Calculated properties

CoPt(001) surface in I4_1/amd, no. 141, 9.4 Å film; HSE06 (remark: doubtful: the cells may be in different spin or electronic states, so their differences needn't come from the stated change); magnetization M 1.28 μB per atom
Pt5Ni(010) surface in Cmmm, no. 65, 17.4 Å film; PBEsol; magnetization M 0.24 μB per atom
KScRu2O6 in Imm2; BEEF-vdW; magnetization M 0.39 μB per atom
Nb4Cr2RuPd in Pm, no. 6; PBEsol; magnetization M 0.26 μB per atom
NbCo2Te3 in P2_1/m, no. 11, 2D slab, 1 layer; rVV10; magnetization M 0.34 μB per atom
Pt4NiCu4(001) surface in I4/mmm, no. 139, 3.7 Å film; LDA; magnetization M 0.15 μB per atom
Ta2CrS6 in C2/m, no. 12, 2D slab, 2 layers; PBEsol; magnetization M 0.28 μB per atom
Sc2FePt(110) surface in P4/mmm, no. 123, 11.2 Å film; mBEEF; magnetization M 0.42 μB per atom
UAs in Pm-3m, (110) surface, 7.3 Å film; r2SCAN; magnetization M 1.50 μB per atom
Fe2Al in I41/amd, (001) surface, 5.6 Å film; HSE06; magnetization M 1.80 μB per atom
RuCrP2(110) surface in Pmc2_1, no. 26, 8.1 Å film; PBEsol (remark: doubtful); magnetization M 0.18 μB per atom
Fe4CoPt2Ni in P4mm, no. 99; r2SCAN; magnetization M 1.98 μB per atom
YZn2Ga, (10-10)-cut slab, about 7 Å thick (on the ordered crystal's own axes), with Dy for the outermost Y; PBEsol; magnetization M 0.58 μB per atom
Mn3Ge(0001) surface in P6_3/mmc, no. 194, 4.1 Å film; PBEsol; magnetization M 0.68 μB per atom
Ir4Rh5Ni(110) surface in P4/mmm, no. 123, 5.7 Å film; HSE06; magnetization M 0.35 μB per atom
Mn2GaGe in I4mm, (110) surface, 7.7 Å film; HSE03; magnetization M 1.92 μB per atom
IrCo2Ag(11-20) surface in R-3m, no. 166, 5.3 Å film; PBEsol; magnetization M 0.91 μB per atom
SrPuO4 in R-3m, (11-20) surface, 5.8 Å film; PBEsol; magnetization M 0.33 μB per atom
Ti2FePtN in Cmmm; r2SCAN; magnetization M 0.43 μB per atom
FeMnCo2Ni8 in P-31m; PBEsol; magnetization M 1.13 μB per atom
MnBiSe2Br, (001)-cut slab, about 13 Å thick, with As for the outermost Bi; HSE06; magnetization M 1.00 μB per atom
LaMnTiGe2(100) surface in I-4m2, no. 119, 8.1 Å film; PBEsol (remark: doubtful); magnetization M 0.33 μB per atom
RhPt2Zn(11-20) surface in R-3m, no. 166, 9.6 Å film; HSE06; magnetization M 0.44 μB per atom
inverse Heusler Fe2CoSi(110) surface, 5.9 Å film; r²SCAN+rVV10; magnetization M 1.63 μB per atom
Ru2CoCuAl4, (110) film, about 8 Å thick; optPBE-vdW; magnetization M 0.00 μB per atom
Fe3CoNi3 in R3m, no. 160; r2SCAN; magnetization M 1.78 μB per atom
Rh2Ni(001) surface in Pmmn, no. 59, 15.5 Å film; r2SCAN; magnetization M 0.70 μB per atom
Co2Ag2Cu3(001) surface in C2/m, no. 12, 11.8 Å film; r2SCAN; magnetization M 0.53 μB per atom
RbUO3 in Pm-3m, no. 221; PBEsol; magnetization M 0.20 μB per atom
Mn2Pt6Ni(001) surface in Fmmm, no. 69, 5.8 Å film; LDA (remark: not the ground state); magnetization M 0.91 μB per atom
IrCoAl2 in P4/mmm; PBEsol; magnetization M 0.06 μB per atom
NaCl-type neptunium nitride(001) surface, 4.8 Å film; r2SCAN; magnetization M 1.94 μB per atom